Calculated properties

Cs$_{2}$S$_{2}$O$_{7}$ in C2/c; DFT (r2SCAN); field gradient Vzz (Cs) 7.02 ×10²¹ V/m²; field gradient's asymmetry (Cs) 0.68; quadrupole coupling size (Cs) 0.582 MHz; highest NQR line (Cs) 0.119 MHz; field gradient Vzz (S) 7.86 ×10²¹ V/m²; field gradient's asymmetry (S) 0.11
In$_{2}$Mo$_{2}$O$_{7}$(SeO$_{3}$)$_{2}$·H$_{2}$O in C2/c; DFT (r2SCAN); field gradient Vzz (Se) -35.5 ×10²¹ V/m²; field gradient's asymmetry (Se) 0.04
TiZr$_{2}$HfN in P4/mmm; DFT (r2SCAN); field gradient Vzz (N) -1.50 ×10²¹ V/m²; field gradient's asymmetry (N) 0.00; quadrupole coupling size (N) 0.744 MHz; highest NQR line (N) 0.558 MHz
Sr3Ir3Zn in Cmcm; DFT (r2SCAN); field gradient Vzz (Zn) -9.95 ×10²¹ V/m²; field gradient's asymmetry (Zn) 0.76; quadrupole coupling size (Zn) 29.4 MHz; highest NQR line (Zn) 8.08 MHz
Ga$_{6}$Y$_{2}$La in P6/mmm; DFT (r2SCAN); field gradient Vzz (Ga) -1.44 ×10²¹ V/m²; field gradient's asymmetry (Ga) 0.11; quadrupole coupling size (Ga) 5.97 MHz; highest NQR line (Ga) 2.99 MHz
Ga$_{2}$AgTe$_{4}$ in P$\bar{4}$2m; r2SCAN+rVV10; field gradient Vzz (Ag) -4.00 ×10²¹ V/m²; field gradient's asymmetry (Ag) 0.00; field gradient Vzz (Ga) 1.33 ×10²¹ V/m²; field gradient's asymmetry (Ga) 0.37; quadrupole coupling size (Ga) 5.52 MHz; highest NQR line (Ga) 2.82 MHz
Mg4In15Ga in P4/mmm; DFT (r2SCAN); field gradient Vzz (Ga) 0.47 ×10²¹ V/m²; field gradient's asymmetry (Ga) 0.00; quadrupole coupling size (Ga) 1.96 MHz; highest NQR line (Ga) 0.981 MHz
Rb2TiSi6O15 in Cc; DFT (r2SCAN); field gradient Vzz (Ti) 0.77 ×10²¹ V/m²; field gradient's asymmetry (Ti) 0.34; quadrupole coupling size (Ti) 4.58 MHz; highest NQR line (Ti) 0.970 MHz
C10H8Br2CdN2 in Pban; r2SCAN+rVV10; field gradient Vzz (N) -6.99 ×10²¹ V/m²; field gradient's asymmetry (N) 0.23; quadrupole coupling size (N) 3.46 MHz; highest NQR line (N) 2.79 MHz; field gradient Vzz (Cd) -7.96 ×10²¹ V/m²; field gradient's asymmetry (Cd) 0.12
LaNiAuGe2 in P4/nmm; DFT (r2SCAN); field gradient Vzz (La) 1.71 ×10²¹ V/m²; field gradient's asymmetry (La) 0.00; quadrupole coupling size (La) 8.50 MHz; highest NQR line (La) 1.82 MHz; field gradient Vzz (Ni) -1.57 ×10²¹ V/m²; field gradient's asymmetry (Ni) 0.00
Zn$_{2}$RhBa in R3m; DFT (r2SCAN); field gradient Vzz (Ba) -14.9 ×10²¹ V/m²; field gradient's asymmetry (Ba) 0.00; quadrupole coupling size (Ba) 85.2 MHz; highest NQR line (Ba) 42.6 MHz; field gradient Vzz (Rh) 6.47 ×10²¹ V/m²; field gradient's asymmetry (Rh) 0.00
ZnCuPt$_{2}$Sc$_{2}$ in Ibam; DFT (r2SCAN); field gradient Vzz (Sc) 1.28 ×10²¹ V/m²; field gradient's asymmetry (Sc) 0.02; quadrupole coupling size (Sc) 6.81 MHz; highest NQR line (Sc) 1.46 MHz; field gradient Vzz (Cu) 1.32 ×10²¹ V/m²; field gradient's asymmetry (Cu) 0.74